GeSi$_3$C$_3$Sn (P3m1) was studied in DFT-PBEsol, where its lattice constant a equals 3.353 Å, its lattice constant c equals 11.42 Å, its density ρ equals 4.657 g/cm³, its avg. NN distance r$_{NN}$ equals 1.959 Å, its shortest bond length from Si to its first coordination sphere equals 1.873 Å and its maximum distance from Si to its first-shell neighbors equals 2.017 Å.
PtNiGeSi (Pm) (+1% equibiaxial strain in (010)) was studied in DFT-PBE, where its lattice constant a equals 5.489 Å, its b lattice parameter equals 3.532 Å, its lattice constant c equals 6.071 Å, its density ρ equals 10.00 g/cm³, its avg. NN distance r$_{NN}$ equals 2.381 Å and its shortest bond length from Ni to its first coordination sphere equals 2.291 Å.
Within PBE+U, SrTa$_2$V$_2$O$_{11}$ (R$\bar{3}$m) is found to have a lattice constant a of 5.622 Å and a lattice constant c of 27.30 Å.
Within DFT-PBEsol, TiNbAlC (P-6m2) is found to have a lattice constant a of 3.051 Å, a lattice constant c of 13.80 Å, a density ρ of 5.369 g/cm³ and an avg. NN distance r$_{NN}$ of 2.304 Å.
Within DFT-PBEsol, Be2C (Fm-3m) is found to have a lattice constant a of 4.335 Å, a density ρ of 2.449 g/cm³ and an avg. NN distance r$_{NN}$ of 1.877 Å. Measurements on it find a = 4.34 Å (CaF2 type) and a density of 2.4 g/cm³.
In$_2$AlGaO$_6$ (Cm) (+0.8% equibiaxial strain in (001)) was studied in DFT-PBEsol, where its lattice constant a equals 12.18 Å, its b lattice parameter equals 3.194 Å, its lattice constant c equals 5.967 Å, its density ρ equals 6.097 g/cm³, its avg. NN distance r$_{NN}$ equals 1.928 Å and its shortest bond length from Ga to its first coordination sphere equals 1.837 Å.
Within PBE+D3(BJ), NbW$_3$S$_7$Se (Cm) is found to have a lattice constant a of 24.78 Å, a b lattice parameter of 3.207 Å, a lattice constant c of 5.558 Å, a density ρ of 7.310 g/cm³, an avg. NN distance r$_{NN}$ of 2.422 Å and a conventional-cell β of 102.9 degrees.
Within DFT (LDA), MgZn$_2$O$_3$ (Cm) (-1.5% equibiaxial strain in (001)) is found to have a lattice constant a of 11.45 Å, a b lattice parameter of 3.170 Å, a lattice constant c of 7.672 Å, a density ρ of 4.991 g/cm³, an avg. NN distance r$_{NN}$ of 1.937 Å and a shortest bond length from Mg to its first coordination sphere of 1.930 Å.